First-principles data

Al0.4375Ga0.5625N/AlN heterojunction, strained to AlN (0001) / HSE06+SOC (remark: this method failed a lab check: barrier for holes) / valence band discontinuity ΔEv (positive if higher in Al0.4375Ga0.5625N) 0.476 eV
Al0.5625Ga0.4375N/Al0.3125Ga0.6875N heterojunction, strained to AlN (0001) / HSE06+SOC (remark: this method failed a lab check: barrier for holes) / valence band discontinuity ΔEv (positive if higher in Al0.5625Ga0.4375N) -0.234 eV